We ran DFT (PBEsol) on a (110)-oriented surface of AlCoCu [F4̄3m] (9.7 Å thick film) (remark: doubtful) and found that its electronic density of states near the Fermi level (within about 0.2 eV) is 0.708 states/eV per atom.
When Si₄TiZr [F222] is calculated with DFT (PBE), the electronic density of states near the Fermi level (within about 0.2 eV) is 0.350 states/eV per atom.